First-principles data

* TlGaPAs (space group R3m), Pb substituting for Ga, 25% Pb: PBEsol a-axis lattice constant 4.207 Å, c-axis lattice parameter 20.59 Å, mean distance between the dopant and its 4 nearest neighbours 2.704 Å, relative variation of the volume per atom 5.894 %
* ScAlN₂(010) slab (space group C2/m, no. 12), 7.6 Å film: PBEsol electron affinity (EA) 3.2 eV
* YbSi(001) slab (space group Cmcm, no. 63), 11.5 Å film: r2SCAN workfunction 3.5 eV
* tantalum pentoxide(010) slab (space group Cmmm, no. 65), 6.5 Å film: PBEsol surface energy σ 0.8 J m⁻²